crystal & case & method & remark & total-energy change from initial to final state [eV] \\
\hline
Ge2Si≡Si• center near the interface of HfO$_2$/SiO$_2$ with Si$_{0.75}$Ge$_{0.25}$(001) coherently strained to Si & 0.6 Å into the Si0.75Ge0.25 from interface 4, the lower (001) face of Si0.75Ge0.25 against SiO2, total charge 0, reaction: Si• + HCl → Si-Cl + H & r2SCAN+rVV10 & one path at one site in one model; the released atom ends up bonded, not free; not checked against measurements & -0.43 \\